Calculated properties

## tetragonal Na₄SO₅ (I4, tetragonal)
DFT-r2SCAN results
formation energy: -1.6 eV per atom

## trigonal InPdAu₂Co (P3m1, trigonal)
DFT-PBEsol results
formation energy: 0.1 eV per atom

## tetragonal Mn₄PdFe₄ (I4/mmm, tetragonal)
mBEEF results
remark: doubtful: it includes the strain energy of another functional's geometry
formation energy: 0.1 eV per atom

## trigonal PbCd₂Se₂Te (P3m1, trigonal)
DFT-PBEsol results
formation energy: -0.4 eV per atom

## monoclinic CrMnSi₂ (P2₁, monoclinic)
DFT-r2SCAN results
formation energy: -0.3 eV per atom

## Ti4MoGa (P4/mcc)
DFT-r2SCAN results
formation energy: -0.1 eV per atom

## Cd2SnS2Te (P3m1)
DFT-PBEsol results
formation energy: -0.4 eV per atom

## tetragonal ZnCu₂Sc₃ (P4/mmm, tetragonal)
DFT-PBEsol results
formation energy: -0.3 eV per atom

## rhombohedral TlInF₆ (R-3, rhombohedral)
DFT-r2SCAN results
formation energy: -2.4 eV per atom

## cubic GeC₂As₄ (Pn-3m, cubic)
PET-OMat-S (machine-learned potential) results
formation energy: 1.6 eV per atom

## orthorhombic BiHgLi (Cmcm, orthorhombic)
DFT (LDA) results
remark: doubtful: it includes the strain energy of another functional's geometry
formation energy: -0.2 eV per atom

## orthorhombic NaCs₃Te₄ (Immm, orthorhombic)
AM05 results
remark: doubtful: it includes the strain energy of another functional's geometry
formation energy: -0.8 eV per atom

## trigonal Hg₆Sr₂RaAs₆ (P-31m, trigonal)
PET-MAD-S 1.6 (machine-learned potential) results
formation energy: -0.4 eV per atom

## monoclinic IrSeSO₈ (Cm, monoclinic)
r2SCAN+D3(BJ) results
formation energy: -0.8 eV per atom

## trigonal Sn₂VS₄Se₂ (P-3m1, trigonal)
PET-OMat-S (machine-learned potential) results
remark: doubtful: it includes the strain energy of another functional's geometry
formation energy: -0.4 eV per atom

## orthorhombic Hg₂Sn₅Se₃Te₄ (Imm2, orthorhombic)
vdW-DF2 results
remark: doubtful: it includes the strain energy of another functional's geometry
formation energy: -0.1 eV per atom

## monoclinic NbTa₄CrGe₆ (P2/m, monoclinic)
DFT-r2SCAN results
formation energy: 0.1 eV per atom

## Sc4FeZnAlGa (R3m)
DFT-r2SCAN results
formation energy: -0.4 eV per atom

## rhombohedral GaB₄Sb₃P₂ (R3m, rhombohedral)
SCAN results
remark: doubtful: it includes the strain energy of another functional's geometry
formation energy: 0.2 eV per atom

## orthorhombic In₂FeYb (Cmcm, orthorhombic)
DFT-PBEsol results
formation energy: -0.1 eV per atom

## hexagonal HfGa₂ZnO₆ (P-6m2, hexagonal)
rev-vdW-DF2 results
formation energy: -2.0 eV per atom

## SnTeSe (Pmn21)
SCAN+rVV10 results
formation energy: -0.1 eV per atom

## monoclinic Sb₆CrP₂O₁₆ (C2, monoclinic)
PBE+U results
formation energy: -2.0 eV per atom

## orthorhombic Ti₂Sr₂O₅ (Pmmm, orthorhombic)
DFT-PBEsol results
formation energy: -3.1 eV per atom